First-principles data

Compound; Functional; q_Hirshfeld(Ta) in the first reactant [e]; Length of the reacting I–H bond in the second reactant [Å]; I–H Mayer bond order in the second reactant (reacting bond); Hirshfeld charge at the I center of the second reactant [e]
the gas-phase oxidative addition TaHCp2 + HI → TaH2Cp2I; ωB97X-D3(BJ); 0.24; 1.61; 0.99; -0.06